Calculations on tetragonal Bi1 Ga1 Pd2 Ti2 [I4̄2d] with HSE06 hybrid DFT yield a computed VBM–CBM gap of 0.69 eV. Calculations on cubic In1 Pd1 Sb1 [F4̄3m] with HSE06 hybrid DFT yield a computed VBM–CBM gap of 0.00 eV. With r2SCAN+rVV10, we obtain for triclinic C₁₄H₁₆N₁₀O₈S₂ [P1̄] a computed VBM–CBM gap of 2.16 eV. With HSE06 hybrid DFT, we obtain for C4H20MnN2O10S2 [P-1] a computed VBM–CBM gap of 5.93 eV.